formula  space group  case  method  remark  result
amorphous ternary oxide containing indium and gallium in a mole ratio of 1 to 2  -  O atom (bonded to 1 In and 2 Ga; 2.88 Å from the defect) at an O vacancy holding one H (charge +1; as H on metal; the missing O was bonded to 2 In and 2 Ga; nearest metals Ga at 1.8 Å, Ga at 2.2 Å, In at 2.3 Å, In at 2.7 Å and Ga at 3.5 Å)  r2SCAN meta-GGA  not checked against measurements; a learned potential made the glass; includes a lasting rearrangement of the glass; without the cell's charged background, about 0.2 eV higher per unit of positive charge; with the core hole its sign may differ  initial-state oxygen 1s core-electron binding energy minus its mean value in the film without defects -0.04 eV; initial-state chemical shift of the O 1s XPS binding energy from the same atom's defect-free value 0.37 eV
ZrF4  P21/c  -  rev-vdW-DF2  -  highest phonon wavenumber, LO-TO splitting not included 641 1/cm; zero-point energy 0.055 eV atom⁻¹; S_vib at 298 K per mole of formula units 106.9 J/(mol K)
aluminum on the iridium sublattice at the asymmetric Σ75 boundary between (3 -4 0) and (2 -11 10) grains of CsCl-type IrAl misoriented by 52.2°  -  lowest arrangement found, 2.98 antisite atoms per nm²  r²SCAN + Landauer transport  this method missed its lab check on pure metals' clean boundaries; a lower structure may exist; may not be converged  RA product 9.63 fΩ m²; mean electron reflectance with the (3 -4 0) grain as the incident side 74.7 %; mean electron reflectance with the (2 -11 10) grain as the incident side 75.0 %; Landauer conductance divided by cross-sectional area 0.07772 ×10¹⁵ S/m²
unmodified TiN (100) surface  -  ordered monolayer of the carboxylic acid C9H18O2 (R-COOH → RCOO* + ½ H2, R = octyl)  BEEF-vdW on rev-vdW-DF2 geometries  not checked against measurements; a small difference, which magnifies errors  ΔE_rxn per additional molecule for a coverage change from 3.20 to 3.74 nm⁻² (exothermic if negative) -3.4 eV; ΔE_rxn per additional molecule for a coverage change from 3.74 to 4.48 nm⁻² (exothermic if negative) -2.6 eV
gas-phase electron-impact dissociative ionization Ni(N2) + e⁻ → Ni⁺ + N2 + 2e⁻  -  -  ωB97M-V//ωB97X-D3(BJ)  not checked against measurements; unsure, as CCSD(T) disagrees  thermochemical onset at 0 K 7.73 eV
ceria (CeO2)  Fm-3m  interstitial C atom  r2SCAN meta-GGA  the spin is unsure; a lower state may be missing  number of unpaired electrons (q = +4) 0.0; number of unpaired electrons (q = +3) 1; number of unpaired electrons (q = +2) 0.0; number of unpaired electrons (q = 0) 0.0
amorphous SiO2 with 4.1 OH per nm²  -  C atom (in a molecule with no bond to the surface; bonded to O and Mo; one of 6 alike) of intact adsorbed Mo(CO)6, coverage 0.69 per nm²  r²SCAN+rVV10  one small patch, and a learned potential made the glass; the surface is metastable, as it has a lower form  bond length d(C-O) 1.14 Å; bond length d(C-Mo) 2.07 Å; height relative to the topmost heavy atom of the surface before adsorption -1.2 Å
gas-phase electron-impact dissociative ionization e + MnI(CO)3 → Mn(CO)3⁺ + I + 2e  -  -  PBE0-D3(BJ)//ωB97X-D3(BJ)  not checked against measurements; a ground state's spin is unsure  thermochemical onset at 0 K 9.40 eV